DFT results

AuAg$_{3}$TeSe (Cm, monoclinic) / M06-SX / theoretical electronic band gap: 0.84 eV
Al$_{3}$GaN$_{3}$As (Pm, monoclinic), +0.8% axial strain in the [100] direction / hybrid DFT (HSE06) / volume: 13.2 Å³/atom
TlBiF$_{6}$ (R$\bar{3}$, rhombohedral), biaxially strained by +2.4% in the (10$\bar{1}$0) plane / DFT-PBEsol / unit cell dimension c: 15.75 Å / density: 5.458 g/cm³ / nearest-neighbor distance averaged over all atoms: 2.188 Å / min. Tl–1NN distance: 2.177 Å / distance from Tl to its farthest first-shell neighbor: 2.182 Å / strain perpendicular to the (10$\bar{1}$0) plane: -1.228 %
ZnSiN$_{2}$ (R$\bar{3}$m, rhombohedral), +0.5% axial strain in the [11$\bar{2}$0] direction / hybrid DFT (HSE06) / theoretical min. direct gap: 4.274 eV
Sr$_{2}$PBr (I4$_{1}$/amd, tetragonal) / DFT (LDA) / volume: 28.9 Å³/atom
InAg$_{5}$ (P$\bar{6}$2m, hexagonal) / AM05 / theoretical electronic band gap: 0.00 eV
ScRbTe$_{2}$ (P$\bar{3}$m1, trigonal) / DFT (LDA) (remark: doubtful: it includes the strain energy of another functional's geometry) / formation energy per atom: -1.24 eV per atom
Lu$_{2}$Se$_{3}$ (R$\bar{3}$c, rhombohedral) / PET-MAD-S 1.6 (machine-learned potential) (remark: without LO-TO splitting) / top zone-centre optical mode: 200 cm-1
Zn$_{2}$HgBeS$_{4}$ (I$\bar{4}$2m, tetragonal) / hybrid DFT (HSE06) (remark: without LO-TO splitting) / top zone-centre optical mode: 535 cm-1
In$_{2}$BaS$_{2}$Se$_{2}$ (Cccm, orthorhombic) / r2SCAN0 / theoretical electronic band gap: 4.00 eV
Cu$_{3}$Pt$_{2}$Ba (P6/mmm, hexagonal) / DFT-PBEsol (remark: without LO-TO splitting) / top zone-centre optical mode: 231 cm-1
K2LiScI2Br4 (I4/m), -0.75% biaxial strain in the (110) plane / DFT-PBEsol / strain energy: 0.401 meV atom⁻¹ / average in-plane stress (σ$_{xx}$ + σ$_{yy}$)/2 (tensile > 0): -0.282 GPa
Y$_{2}$B$_{3}$C (Imm2, orthorhombic) / PET-OMAD-S (machine-learned potential) (remark: without LO-TO splitting) / top zone-centre optical mode: 741 cm-1
ordered Cd$_{0.5}$Zn$_{0.5}$GeBi$_{2}$ (I$\bar{4}$, tetragonal), -4.5% biaxial strain in (001), no Poisson relaxation / DFT (r2SCAN) / electronic DOS in a window of about ±0.2 eV centered on the Fermi energy: 0.062 states/eV per atom / strain energy: 42.83 meV atom⁻¹ / average in-plane stress (σ$_{xx}$ + σ$_{yy}$)/2 (tensile > 0): -5.114 GPa
Ga$_{3}$AlPBi$_{3}$ (Pmm2, orthorhombic) / DFT (r2SCAN) / electronic DOS in a window of about ±0.2 eV centered on the Fermi energy: 0.038 states/eV per atom
GaAg$_{2}$BSe$_{4}$ (I$\bar{4}$, tetragonal) / PET-OMAD-S (machine-learned potential) / volume: 21.4 Å³/atom
BiGa$_{6}$Ca$_{3}$Sb$_{2}$ (C2/m, monoclinic) / DFT (r2SCAN) / formation energy per atom: -0.36 eV per atom
chalcopyrite ZnSiAs2 (I-42d) / DFT (LDA) / theoretical electronic band gap: 0.99 eV; vs observed: band gap 1.7 eV (chalcopyrite, 298 K)
Zn$_{6}$Au$_{2}$CuNb$_{3}$ (Cmmm, orthorhombic), -1.2% axial strain in the [010] direction / CHGNet 0.3.0 (machine-learned potential) (remark: without LO-TO splitting) / top zone-centre optical mode: 185 cm-1
K$_{2}$Fr$_{2}$OCl$_{2}$ (I4/mmm, tetragonal) / r2SCAN+D3(BJ)-ATM / volume: 33.4 Å³/atom
Mn$_{2}$CaGe$_{2}$ (Fmmm, orthorhombic) / DFT-PBEsol / theoretical electronic band gap: 0.00 eV
Zr$_{3}$MgN (Pmmm, orthorhombic), at 4 gigapascals / hybrid DFT (HSE06) / volume: 18.3 Å³/atom
InGa2AlP4 (Pm) / hybrid DFT (HSE06) / volume: 21.7 Å³/atom
ordered Hf$_{0.5}$Ti$_{0.5}$SnC$_{2}$ (P3m1, trigonal), biaxially strained by -2% in the (11$\bar{2}$0) plane / DFT-PBEsol / theoretical electronic band gap: 1.04 eV